First-principles data

Cd4As5P3 (space group P1) by r2SCAN -> conduction-band effective mass 0.52 m_e
ordered Sb$_2$S$_{0.5}$Te$_{2.5}$ (space group C2/m), two-dimensional structure, number of layers: 1 by r2SCAN+D3(BJ) -> ionization energy 4.95 eV
MoBr$_3$ (molybdenum(III) bromide) (space group Pmmn), $\mathrm{Se_{Br}}$ (site 1 of 4), site fraction 1/24 by HISS -> calculated maximum gap around the Fermi energy 2.055 eV, calculated electronic gap between occupied and empty levels 2.055 eV, net μ$_{spin}$ per cell 1 Bohr magnetons, largest local magnetic moment (spin contribution) 2.276 Bohr magnetons
Mo2CSi (space group P-6m2), neutral H interstitial, 36-atom cell, from the pure elements by PBEsol -> E$_f$ 0.17 eV
In2Ga2SeTe3 (space group P3m1), Cd substituting for In (site 1 of 2), 1 in 8 by LDA (remark: doubtful: it includes the strain energy of another functional's geometry) -> substitution energy 0.54 eV
Co2GaAl, (110) film, about 8 Å thick by optB86b-vdW -> mean density of states in a window of roughly ±0.2 eV centred on E$_F$ 0.770 states/eV per atom
ZnCo$_2$Ge (space group P4/mmm) by r2SCAN+rVV10 -> mean density of states in a window of roughly ±0.2 eV centred on E$_F$ 0.560 states/eV per atom, average Fermi velocity 2.557 10⁵ m/s
K2NaBi (space group P63/mmc), (10-10) surface, 4.9 Å film by r2SCAN -> ionization energy 1.82 eV
Al$_2$Ge$_2$O$_7$ (space group P2$_1$/m), $\mathrm{Sb_{Ge}}$ (site 1 of 2), site fraction 1/8 by r2SCAN -> net μ$_{spin}$ per cell 1 Bohr magnetons, largest local magnetic moment (spin contribution) 0.203 Bohr magnetons
Y$_3$PSb$_2$ (space group I4/mmm) by PBEsol -> bulk modulus B 71 GPa
AlCr$_4$AgS$_8$ (space group F$\bar{4}$3m), neutral $\mathrm{Ag_{i}}$, 28-site supercell by r2SCAN (remark: not the ground state) -> max. displacement of host atoms 1.589 angstrom
InHgCl (space group I4/mmm), $\mathrm{Zn_{Hg}}$, 10% Zn-doped by r2SCAN+rVV10 (remark: doubtful: the k-mesh, or the interpolation on it, may be too coarse) -> mean density of states in a window of roughly ±0.4 eV centred on E$_F$ 0.096 states/eV per atom
As$_2$Te$_3$ (diarsenic tritelluride), $\mathrm{Cl_{Te}}$ (3-fold site) in a sheet, 4.76% Cl-doped by HSE06 -> calculated maximum gap around the Fermi energy 1.027 eV, calculated electronic gap between occupied and empty levels 0.000 eV
Ir$_3$Sc$_5$ (space group P6$_3$/mcm), neutral $\mathrm{O_{i}}$, Ir-rich case, periodic cell with 32 atoms by r2SCAN+D3(BJ) -> E$_f$ -5.96 eV
Pt$_3$Ni$_3$Pd$_2$Fe$_2$ (space group P1) by EAM (force field) -> transverse acoustic velocity v$_T$ in polycrystalline form 1.923 km/s, Θ$_D$ (elastic) 276.5 K
NiCaCN (space group P4/nmm), (100) surface, 6.8 Å thick by r2SCAN (remark: doubtful: the average over energy may be far from the value at the Fermi level itself, and can even change the other way) -> mean density of states in a window of roughly ±0.2 eV centred on E$_F$ 0.403 states/eV per atom
MnBaPF (space group P4/nmm), neutral $\mathrm{H_{i}}$, 32-atom simulation cell, with respect to the elemental phases by HSE06 (remark: doubtful: it includes the strain energy of another functional's geometry) -> E$_f$ 0.70 eV
MnAl (manganese aluminum) (space group Pm$\bar{3}$m), $\mathrm{In_{Al}}$, site fraction 1/16 by PBEsol+DMFT -> max. long-lived d moment (PM state) 2.022 Bohr magnetons, largest instantaneous d-shell moment m$_{inst}$ 2.610 Bohr magnetons
Sn$_2$Pb$_3$MgTe$_6$ (space group P$\bar{1}$), $\mathrm{S_{Te}}$ (next to 3 Pb and 3 Sn), site fraction 1/18 by r2SCAN+SOC (remark: doubtful: it includes the strain energy of another functional's geometry) -> substitution energy -0.18 eV
ZnGeSn2O6 (space group R3), Al substituting for Zn, 1 in 4 by r2SCAN -> lattice constant a 5.414 angstrom, c-axis lattice parameter 14.31 angstrom, average nearest-neighbor distance at the 6-coordinate dopant site 1.951 angstrom
CaO$_2$ (calcium dioxide) (space group Pna2$_1$), (100) surface, 7.0 Å thick by HSE06 -> γ$_{surf}$ 1.14 J/m2
PbGe2Br6 (space group C2/m), sheet, 3 layers by HSE06 -> ionization energy 7.07 eV
PbSnS2, (10-10) film, about 8 Å thick ({211} on the underlying cubic axes), with Sr for the outermost Pb by N12-SX -> calculated direct gap E$_g$,dir 0.979 eV
ZnSeF (space group C2), (100) surface, 10.2 Å thick by HSEsol (remark: doubtful: it includes the strain energy of another functional's geometry) -> γ$_{surf}$ 0.34 J/m2